Computed values

According to GGA-PBEsol, Sc2CoAs (space group Amm2) has a mean density of states in a window of roughly ±0.4 eV centred on E_F of 0.739 states/eV per atom, a shear modulus (VRH average) of 57.03 GPa, a Young's modulus E in the Hill approximation of 146.3 GPa, a ν_VRH of 0.283, a longitudinal wave velocity of the polycrystalline aggregate of 5.843 km/s and a shear sound speed (polycrystalline) of 3.216 km/s.